When Nb$_{\mathrm{Ti}}$ in ordered Zr$_{0.5}$Ti$_{0.5}$O$_{2}$ (No. 119) (under -1% of biaxial strain in the (001) plane, 1 in 5) is calculated with r2SCAN (remark: doubtful: it includes the strain energy of another functional's geometry), the substitutional energy is 1.59 eV.

We ran r2SCAN on Hg substituting for Sc (site 3 of 3) in InSc3N4 (Pmm2) (under +2% of biaxial strain in the (001) plane ({10-10} on the underlying hexagonal axes), 1 in 12) and found that its substitutional energy is 7.49 eV.

We ran PET-OMAD-S (machine-learned potential) on C$_{\mathrm{B}}$ in RuB$_{2}$ (ruthenium diboride) (No. 59) (1 in 16) and found that its substitutional energy is 1.79 eV.

When La$_{\mathrm{Zr}}$ in ZrSiC$_{2}$ (No. 186) (1 in 8) is calculated with PET-OMat-S (machine-learned potential), the substitutional energy is 2.54 eV.

We ran PBE on S$_{\mathrm{N}}$ (next to 1 Al and 5 Sc) in ordered Sc$_{0.75}$Al$_{0.25}$N (No. 139) (1 in 16) (remark: doubtful) and found that its substitutional energy is 1.50 eV.

When Cd substituting for Sb in Hf6NiSb2 (P31m) (1 in 6) is calculated with r2SCAN (remark: doubtful: it includes the strain energy of another functional's geometry), the substitutional energy is 2.10 eV.

We ran PBE on Zn substituting for Mg in PtMg2 (Fm-3m) (1 in 16) and found that its substitutional energy is 0.35 eV.

We ran PBEsol on Se$_{\mathrm{P}}$ (next to 3 Al and 1 Ga) in ordered Ga$_{0.5}$Al$_{0.5}$P (No. 160) (under +4.5% of biaxial strain in the (0001) plane ({111} on the underlying cubic axes), 1 in 14) and found that its substitutional energy is 0.29 eV.

We ran SevenNet-l3i5 (machine-learned potential) on P$_{\mathrm{Si}}$ (site 8 of 9) in ordered Ge$_{0.25}$Si$_{0.75}$ (No. 156) (1 in 27) and found that its substitutional energy is 0.17 eV.

We ran LDA on W$_{\mathrm{Ta}}$ in TaNb$_{3}$CN$_{3}$ (No. 99) (1 in 4) and found that its substitutional energy is 1.99 eV.

We ran PET-MAD-S 1.6 (machine-learned potential) on Te substituting for S in CdZnSSe (P3m1) (1 in 9) and found that its substitutional energy is 0.53 eV.

When Sn$_{\mathrm{Ga}}$ in α-gallium(III) oxide (No. 167) (1 in 16) is calculated with PBE (remark: doubtful: it includes the strain energy of another functional's geometry), the substitutional energy is 2.27 eV.

We ran PBEsol on Si$_{\mathrm{Ga}}$ (site 4 of 4) in ordered Ga$_{0.5}$Al$_{0.5}$P$_{0.375}$As$_{0.625}$ (No. 6) (1 in 8) (remark: doubtful) and found that its substitutional energy is 1.21 eV.

When Ga$_{\mathrm{Sn}}$ in SnPtS$_{2}$Se$_{2}$ (No. 156) (1 in 4) is calculated with LDA (remark: doubtful: it includes the strain energy of another functional's geometry), the substitutional energy is -0.27 eV.

When Pd$_{\mathrm{Cu}}$ in WMoCuAl$_{5}$ (No. 123) (1 in 4) is calculated with optB88-vdW (remark: doubtful: it includes the strain energy of another functional's geometry), the substitutional energy is 0.14 eV.

When Sn$_{\mathrm{Ga}}$ (site 1 of 2) in Ga$_{2}$InBAs$_{4}$ (No. 6) (1 in 8) is calculated with PBE (remark: doubtful: it includes the strain energy of another functional's geometry), the substitutional energy is 0.87 eV.

We ran MACE-MPA-0 (machine-learned potential) on Zr substituting for Ta in TaNbCo6 (Fm-3m) (1 in 4) and found that its substitutional energy is 0.47 eV.

When Zn$_{\mathrm{Mn}}$ in MnTe (manganese(II) telluride) (No. 164) (under -3% of biaxial strain in the (0001) plane, 1 in 18) is calculated with PBE, the substitutional energy is 0.27 eV.

When Cu$_{\mathrm{Co}}$ in CoPtSi$_{2}$ (No. 26) (1 in 8) is calculated with PBE, the substitutional energy is 1.34 eV.

When In$_{\mathrm{Pb}}$ in PbCdSSe (No. 160) (1 in 7) is calculated with PBE (remark: doubtful: it includes the strain energy of another functional's geometry), the substitutional energy is 0.63 eV.

When W$_{\mathrm{Nb}}$ in ordered Ta$_{0.5}$Nb$_{0.5}$C (No. 187) (1 in 8) is calculated with MACE-MPA-0 (machine-learned potential), the substitutional energy is 0.82 eV.

When vanadium substituting for tungsten in ordered W$_{0.5}$Mo$_{0.5}$SSe (No. 187) (1 in 4) is calculated with PBE+D3(BJ), the substitutional energy is -0.16 eV.

We ran revPBE on Mn$_{\mathrm{Hf}}$ in cubic Laves phase HfZn$_{2}$ (1 in 8) (remark: doubtful: it includes the strain energy of another functional's geometry) and found that its substitutional energy is 1.06 eV.

When O$_{\mathrm{N}}$ (site 1 of 4) in ordered MgGe$_{0.5}$Si$_{0.5}$N$_{2}$ (No. 7) (1 in 16) is calculated with MACE-MPA-0 (machine-learned potential), the substitutional energy is -2.29 eV.